Within one-shot HSE06 on r²SCAN+rVV10 orbitals and geometries, a polar o-phase (Pca21) ZrO₂ (001) film with 6 layers of metal ions and vacuum on both sides (polar c axis, 1×2 cell, 2 OH⁻ on the P+ face and 2 H⁺ on the P− face, 2 Sm_Zr + 1 V_O per 53 Å² cell, Sm in the outermost cation layer of the P+ face) (remark: not checked against measurements; includes a lasting rearrangement of the host) is found to have a solution energy (taking up bixbyite Sm2O3 and giving off monoclinic ZrO2) of -0.406 eV per Sm. Within r²SCAN+rVV10, a loss peak (mostly the antisymmetric N-H stretch of NH2 bonded to two Hf) in the infrared difference spectrum (after less before, reacting groups only, field normal to the surface, 20 cm-1 line width) of the step N-H* + MoO2Cl2 → N-MoO2Cl* + HCl on m-HfO₂(001), aminated, with bridging NH₂ and bridging OH densities of 3.8 and 3.8 per nm² respectively (cell covering 1.1 square nanometres) (remark: not checked against measurements; the product may have lower forms) is found to have an infrared intensity lost (per cell, as that of one line of the same height) of 2.5 km/mol.